Simulation summary

Task: estimate the MACE-MPA-0 (machine-learned potential) result for a neutral O vacancy (3-fold site) in Ba2BiNbO6 (R3) (30-atom cell, from the pure elements).
Answer: formation energy 3.95 eV

Q: What does r²SCAN give for neutral Al on the Au site in cubic HfAuAl (#216) (48-atom cell, from the pure elements)?
A: The formation energy is 3.03 eV.